gaseous NiMe2(tmeda)⁻, doublet, in loosely held pieces, anion of: dimethyl(tetramethylethylenediamine)nickel by ωB97X-D3(BJ) -> shortest Ni-C distance 1.999 Å, shortest Ni-N distance 4.218 Å